Simulation summary

[HSE12s] CuPd2Sn (Fm-3m, no. 225): mean density of states in a window of roughly ±0.2 eV centred on E_F = 0.294 states/eV per atom, average v_F = 11.93 10⁵ m/s
[DFT (LDA)] InNiPdSn (P4mm, no. 99): mean density of states in a window of roughly ±0.2 eV centred on E_F = 0.383 states/eV per atom, average v_F = 6.666 10⁵ m/s
[DFT-PBEsol] Ti6CoCu (I4/mmm): mean density of states in a window of roughly ±0.2 eV centred on E_F = 0.997 states/eV per atom, Hill shear modulus = 57.67 GPa, isotropic Young's modulus in the Voigt–Reuss–Hill (VRH) scheme = 151.9 GPa, elastic constant C11 = 206.5 GPa, elastic constant C12 = 101.7 GPa, elastic constant C13 = 116.2 GPa
[DFT-PBEsol] CoFeNiPt (Pmmm, no. 47): mean density of states in a window of roughly ±0.2 eV centred on E_F = 0.741 states/eV per atom, average v_F = 3.344 10⁵ m/s, spin polarization around the Fermi energy = -40.66 %, largest local spin magnetic moment μ_spin = 2.844 μB, magnetocrystalline anisotropy K per atom (K > 0 for an easy axis) = 0.571 meV per atom, K_u = 7.683 MJ/m³
[DFT (LDA)] Cr3MoNb2 (R-3m, no. 166): mean density of states in a window of roughly ±0.2 eV centred on E_F = 1.250 states/eV per atom
[DFT-r2SCAN] PtSn2 (I4/mcm, no. 140): mean density of states in a window of roughly ±0.2 eV centred on E_F = 0.458 states/eV per atom
[DFT-r2SCAN] Co2Cu3In5 (P3m1, no. 156), at p = 8 GPa: mean density of states in a window of roughly ±0.2 eV centred on E_F = 0.471 states/eV per atom, spin polarization around the Fermi energy = -26.31 %, largest local spin magnetic moment μ_spin = 1.429 μB
[DFT-r2SCAN] Al2CoHf2Ir2Ni (P-4m2, no. 115), [100] axis strained uniaxially by +2%: mean density of states in a window of roughly ±0.2 eV centred on E_F = 0.415 states/eV per atom, spin polarization around the Fermi energy = 31.96 %, largest local spin magnetic moment μ_spin = 1.432 μB, strain energy E_s = 3.804 meV per atom, uniaxial stress (+ tensile, − compressive) = 4.025 GPa